Calculated properties

Ta$_{2}$Ru (P4/mmm, No. 123), (110) surface plane, 9.0 Å thin film by HISS+SOC => N(E) within ~0.2 eV of E$_{F}$ 0.602 states/eV per atom
BaScCuTe$_{2}$Se (Cmc2$_{1}$, No. 36) by HSE06 => computed energy gap 1.01 eV
Sc$_{2}$Pd$_{3}$Al (P$\bar{3}$m1, No. 164), substitutional Cd on the Al site (CdAl), 1-in-8 replacement by r2SCAN => ΔE$_{sub}$ 0.67 eV
Mg$_{4}$Cu$_{2}$Zn (R$\bar{3}$m, No. 166), (0001) surface plane, 7.0 Å thin film by PBEsol => work function Φ 3.43 eV
Mg2C3 (Pnnm), Mn substituting for Mg, 1 in 16 by PBEsol => computed widest gap in the density of states around E$_{F}$ 0.852 eV, computed occupied-unoccupied gap 0.852 eV
Ru$_{2}$Ir$_{2}$Co$_{3}$ (Cm, No. 8) by PBEsol => magnetization M 0.69 Bohr magnetons per atom
strontium nickelate (P6$_{3}$mc, No. 186) by HSE06 => E$_{form}$ -1.73 eV per atom
In$_{4}$GaP$_{2}$As$_{3}$ (C2, No. 5) by PBEsol => bulk elastic modulus 63 GPa